Simulation summary

## HfO2 (polar orthorhombic Pca2₁) doped with Ca on 3.12% of the cation sublattice and charge-balanced by vacancies on 1.56% of O sites, (001) film, ε_xx = ε_yy = +2%, single SQS cell (Hf31CaO63), lowest unconstrained switching pathway found, 32 f.u. switched
DFT (LDA) results
remark: not checked against measurements; the path passes a structure below both polar states; its saddle is one of uniform reversal
energy barrier for polarization reversal: 23.0 meV per formula unit

## w-GaN:In with In at 16.7% of cation sites, zero stress, one Ga40In8N48 SQS supercell, best unconstrained minimum-energy path found for switching 48 f.u.
HSE06 on r²SCAN+rVV10 geometries results
remark: not checked against measurements
energy barrier for polarization reversal: 110.6 meV per formula unit

## Hf0.5Zr0.5O2 (polar orthorhombic Pca2₁) doped with Lu on 6.25% of the cation sublattice and charge-balanced by vacancies on 1.56% of O sites, unstressed, one Hf15Zr15Lu2O63 SQS, uniform polarization inversion, polar → tetragonal → reversed polar
DFT (r2SCAN) results
remark: not checked against measurements
energy barrier for polarization reversal: 46.6 meV per formula unit
energy difference between the reversed and initial states at fixed dopant positions: 10.8 meV per formula unit
P_s along c (ΔP/2): 47.8 μC/cm²

## wurtzite AlN with Mg on 16.7% of the cation sites and Ta on 8.33% of the cation sites, (0001) film at -2% biaxial strain, one quasi-random Al36Mg8Ta4N48 cell, lowest unconstrained path found for polarization reversal in 48 formula units
HSE06 on r²SCAN+rVV10 geometries results
remark: not checked against measurements
energy barrier for polarization reversal: 86.5 meV per formula unit

## ZrO2 (polar orthorhombic Pca2₁) doped with Sr on 3.12% of the cation sublattice and charge-balanced by vacancies on 1.56% of O sites, (111) film, +2% biaxial strain, Zr31SrO63 SQS cell, homogeneous polarization switching via Pbcm with O crossing the cation planes
r²SCAN+rVV10 results
remark: not checked against measurements
energy barrier for polarization reversal: 139.5 meV per formula unit
energy difference between the reversed and initial states at fixed dopant positions: -0.3 meV per formula unit
P_s along c (ΔP/2): 68.7 μC/cm²
P_s (⊥ film plane): 39.1 μC/cm²

## ZrO2 (polar orthorhombic Pca2₁) doped with Ca on 3.12% of the cation sublattice and charge-balanced by vacancies on 1.56% of O sites, (001) film, -3% biaxial strain, Zr31CaO63 SQS cell, homogeneous polarization switching via Pbcm with O crossing the cation planes
DFT (r2SCAN) results
remark: not checked against measurements
energy barrier for polarization reversal: 110.0 meV per formula unit
energy difference between the reversed and initial states at fixed dopant positions: -0.1 meV per formula unit
P_s along c (ΔP/2): 63.7 μC/cm²

## polar Pca2₁ Hf0.5Zr0.5O2 with cation-site fractions of 12.5% In and 12.5% Nb, fully relaxed at zero stress, one Hf12Zr12In4Nb4O64 special quasirandom structure, uniform switching path that exchanges the polar and spacer layers
r²SCAN+rVV10 results
remark: not checked against measurements; another path to the same state is lower
energy barrier for polarization reversal: 60.8 meV per formula unit

## w-AlN:Gd with Gd at 8.33% of cation sites, (0001) film, +3% biaxial strain, Al44Gd4N48 SQS cell, homogeneous polarization switching via the h-BN-like structure
DFT (PBEsol) results
remark: not checked against measurements
energy barrier for polarization reversal: 189.6 meV per formula unit
energy difference between the reversed and initial states at fixed dopant positions: 0.5 meV per formula unit

## polar orthorhombic (Pca21) HfO2 with Si on 6.25% of the cation sites, (111) film at -2% biaxial strain, one quasi-random Hf30Si2O64 cell, uniform polarization reversal through the tetragonal structure
r²SCAN+rVV10 results
remark: not checked against measurements; the path passes a structure below both polar states; the tetragonal structure is distorted
energy barrier for polarization reversal: 11.3 meV per formula unit

## wurtzite Al0.75Sc0.25N with La on 16.7% of the cation sites, stress-free, one quasi-random Al28Sc12La8N48 cell, uniform polarization reversal through the layered hexagonal structure
DFT (LDA) results
remark: not checked against measurements
energy barrier for polarization reversal: 138.4 meV per formula unit
energy difference between the reversed and initial states at fixed dopant positions: -6.6 meV per formula unit
P_s along c (ΔP/2): 104.0 μC/cm²

## polar orthorhombic (Pca21) HfO2, (101) film at -1% biaxial strain, lowest unconstrained path found for polarization reversal in 32 formula units
DFT (PBEsol) results
remark: not checked against measurements
energy barrier for polarization reversal: 56.0 meV per formula unit

## polar orthorhombic (Pca21) HfO2 with Nd on 12.5% of the cation sites and compensating vacancies on 3.12% of the O sites, stress-free, one quasi-random Hf28Nd4O62 cell, lowest unconstrained path found for polarization reversal in 32 formula units
DFT (LDA) results
remark: not checked against measurements; the polar phase is strongly distorted
energy barrier for polarization reversal: 68.2 meV per formula unit